* Ru substituting for Al at the Σ3 (112)[1-10] symmetric tilt grain boundary in L12 Al3Sc, 0.61 solute atoms per nm²: r2SCAN meta-GGA nearest-neighbor Ru-Al distance (shortest) 2.56 angstrom, nearest-neighbor Ru-Sc distance (shortest) 2.73 angstrom, QTAIM (Bader) atomic charge of the Ru solute -3.29 e, Δδn (normal expansion, relative to clean GB) 0.00 angstrom